Calculated properties

[r2SCAN+rVV10] Pd3InSn2 (P4mm, no. 99): formation energy = -0.4 eV per atom
[DFT (PBEsol)] Ti6TeS (Amm2, no. 38), Amm2 order with 67% unlike pairs: formation energy = -0.6 eV per atom
[DFT-LDA] NaAgTlPO4 (I-4) (remark: doubtful: it includes the strain energy of another functional's geometry): formation energy = -1.7 eV per atom
[r2SCAN+rVV10] SnPtS4 (P3m1): formation energy = -0.5 eV per atom